Within HSE06-D3(BJ)//r²SCAN+rVV10, tricarbonyl(1,3-cyclohexadiene)ruthenium adsorbed on a full inhibitor layer of bis(dimethylamino)dimethylsilane (bound by SiMe2(NMe2)2 + H* → SiC4H12N* + C2H7N; 2.1 per nm²), less one molecule per cell, on amorphous SiO2 with 4.1 OH/nm² (in-plane cell area 1.45 nm²) (remark: not checked against measurements; one patch of a glass that a learned potential made; the reference layer relaxed to a lower form; the slab has a lower form) is found to have a molecular adsorption energy (negative if bound) of -0.75 eV.